DFT results

Compound & Symmetry & Theory & Result \\
\hline
Nb3MnGa2C2 & P3m1 & r²SCAN & N_4d(E$_F$) of Nb in states/(eV·Nb atom) 0.61; N_3d(E$_F$) of Mn in states/(eV·Mn atom) 0.57; N_4s(E$_F$) of Ga in states/(eV·Ga atom) 0.007; N_4p(E$_F$) of Ga in states/(eV·Ga atom) 0.13; N_2p(E$_F$) of C in states/(eV·C atom) 0.060 \\
Pd5PtCu4 & P4/mmm & r²SCAN & N_4d(E$_F$) of Pd in states/(eV·Pd atom) 0.80; N_5d(E$_F$) of Pt in states/(eV·Pt atom) 1.63; N_3d(E$_F$) of Cu in states/(eV·Cu atom) 0.29 \\
La$_2$FeC$_2$ & Pnma & r²SCAN & N_5d(E$_F$) of La in states/(eV·La atom) 0.63; N_4f(E$_F$) of La in states/(eV·La atom) 0.080; N_3d(E$_F$) of Fe in states/(eV·Fe atom) 0.58; N_2p(E$_F$) of C in states/(eV·C atom) 0.15 \\
Ca$_2$Mg$_3$Zn$_3$Ge$_3$ & P$\bar{6}$2m & r²SCAN & N_3d(E$_F$) of Ca in states/(eV·Ca atom) 0.33; N_3d(E$_F$) of Zn in states/(eV·Zn atom) 0.005; N_4s(E$_F$) of Ge in states/(eV·Ge atom) 0.007; N_4p(E$_F$) of Ge in states/(eV·Ge atom) 0.25 \\
CaAu$_6$In & Pm$\bar{3}$ & r²SCAN & N_3d(E$_F$) of Ca in states/(eV·Ca atom) 0.23; N_5d(E$_F$) of Au in states/(eV·Au atom) 0.061; N_5s(E$_F$) of In in states/(eV·In atom) 0.10; N_5p(E$_F$) of In in states/(eV·In atom) 0.46 \\
ZrPdAu$_4$ & C2/m & r²SCAN & N_4d(E$_F$) of Zr in states/(eV·Zr atom) 0.74; N_4d(E$_F$) of Pd in states/(eV·Pd atom) 0.23; N_5d(E$_F$) of Au in states/(eV·Au atom) 0.058 \\
Hf$_5$Si$_3$ & I4/mcm & r²SCAN & N_5d(E$_F$) of Hf in states/(eV·Hf atom) 1.27; N_3p(E$_F$) of Si in states/(eV·Si atom) 0.19 \\
ZrAl$_2$Si & I$\bar{4}$m2 & r²SCAN & N_4d(E$_F$) of Zr in states/(eV·Zr atom) 0.46; N_3p(E$_F$) of Al in states/(eV·Al atom) 0.086; N_3p(E$_F$) of Si in states/(eV·Si atom) 0.043 \\